With GGA-PBE, we obtain for ZnMgO$_2$ (P4/nmm, tetragonal) (lattice fixed to that of SnMgO$_2$) a mean nearest-neighbour distance of 2.076 angstrom and an average nearest-neighbor distance at the 5-coordinate Zn site of 2.189 angstrom. Calculations on Zr$_2$PtNiSi$_4$ (Pm, monoclinic) ((001) in-plane biaxial strain of +1%) with PET-OMat-S (machine-learned potential) yield an atomic volume of 15.4 Å³ per atom.